[r2SCAN] Re₅RuB₁₂ in P-62m, hexagonal: TD-DFT reflectivity R at λ = 58.4 nm = 46.7 %, TD-DFT reflectivity R at λ = 30.4 nm = 1.03 %, attenuation length at a wavelength of 58.4 nm from time-dependent DFT = 5.4 nm, attenuation length at a wavelength of 30.4 nm from time-dependent DFT = 37.8 nm